Within DFT-r2SCAN, Pd3Zn3Al in R-3m, no. 166 is found to have a V/N of 15.4 Å³/atom.
Y2PdSi3 in Imm2, no. 44 was studied in DFT-r2SCAN, where its ρλ along the worst axis equals 22.4 ×10⁻¹⁶ Ω m².